Formula & Space group & Case & Method & Remark & b-axis κ$_{L}$ at room temperature (r2SCAN+U, phonon BTE, one element's mass altered) [W m-1 K-1] & κ$_{ph}$ ∥ c (300 K, phonon BTE, r2SCAN+U, mass of one atomic species changed) [W m-1 K-1] \\
\hline
SrV$_{4}$O$_{9}$ (strontium vanadium oxide) & P4/n, #85 & temperature: 300, mass of: Sr, mass: 24.3 & Boltzmann equation in r2SCAN+U, with Sr's mass set to 24.3 & without scattering by spins & 10.81 & 3.96 \\
cubic NiO & - & temperature: 300, mass of: Ni, mass: 24.3 & Boltzmann equation in r2SCAN+U, with Ni's mass set to 24.3 & without scattering by spins & 79.23 & 79.23 \\
MoO(OH) & Pmn2$_{1}$, #31 & temperature: 300, mass of: H, mass: 16.0 & Boltzmann equation in r2SCAN+U, with H's mass set to 16 & without scattering by spins & 25.11 & 28.46 \\
tetragonal PbVO$_{3}$ & - & temperature: 300, mass of: Pb, mass: 40.0 & Boltzmann equation in r2SCAN+U, with Pb's mass set to 40 & without scattering by spins & 16.81 & 8.37 \\